LAK gives Zn$_{2}$CuPd$_{3}$ in P4/mmm, #123 a density of states within about 0.2 eV of the Fermi level of 0.283 states/eV per atom. r2SCAN+D3(BJ) predicts that monoclinic In4SSeTe4 in Pm, #6 (keeping the Sb4SSeTe4 lattice) has a mean distance to the nearest neighbour of 2.748 Å and a mean distance from the In site to its 6 nearest neighbours of 2.986 Å. DFT-r2SCAN gives MgZr3Ir2NiAl2 in Amm2 an electron-phonon coupling constant λ of 0.603 and an electrons' mean free path at 300 K of 3.626 nm. vdW-DF-cx predicts that GaCaBa in P4/nmm, #129 has a density of states within about 0.2 eV of the Fermi level of 0.686 states/eV per atom.